[revPBE] HfTa2C3 (P-3m1), (10-10) surface plane, 11.0 Å thin film (remark: doubtful: it includes the strain energy of another functional's geometry): γ_surf = 3.70 J m⁻²
[DFT-PBEsol] SnSiO4 (C222_1): electron effective mass = 0.53 m0
[DFT-PBEsol] CsKBr2, (11-20) film, roughly 7 Å in thickness, outermost Cs sites occupied by Na: valence band maximum below the vacuum level = 5.99 eV
[DFT (LDA)] Hf4S3Te4Se, sheet: electronic density of states near the Fermi level (within about 0.4 eV) = 0.163 states/eV per atom